DFT results

| compound | symmetry | theory | remark | result |
|---|---|---|---|---|
| GaZn7Ca2 | #115 | r²SCAN | - | E_form -0.28 eV/atom |
| Ta2NbGe2 | P4/mbm | SevenNet-0 (machine-learned potential) | without LO-TO splitting | maximum zone-center phonon frequency (no LO-TO splitting) 229 cm⁻¹ |